Computed values

Q: What does PET-OMat-S (machine-learned potential) give for Ni₂CuZn₃ in P4/mmm ((110) plane strained biaxially by +1%)?
A: The mean atomic volume is 12.5 A^3/atom.

Q: What does GFN1-xTB (tight binding) give for ordered W₀.₅Mo₀.₅Se₂ in P-3m1?
A: The mean atomic volume is 19.3 A^3/atom.

Q: What does GFN1-xTB (tight binding) give for WMo₂ReS₈ in Pmm2 (remark: doubtful: it relaxed to a cell whose proportions differ from the given one's by over 8%)?
A: The mean atomic volume is 17.4 A^3/atom.

Q: What does DFT-LDA give for ordered PbTi₀.₅Hf₀.₅O₃ in Pmm2 ((001) plane strained biaxially by -3%)?
A: The cell length a is 3.862 Å, the length of lattice vector b is 7.638 Å, the length of lattice vector c is 4.358 Å, the density is 9.516 g/cm3, the average nearest-neighbour interatomic distance is 2.010 Å and the smallest first-neighbour distance of titanium is 1.763 Å.